formula	space group	case	method	near-Fermi-level density of states (DOS, window half-width ≈ 0.2 eV) [states/eV per atom]
Ti₂HfCN₂	#44	+1% uniaxial strain along [100], other dimensions held	LDA (VWN)	0.367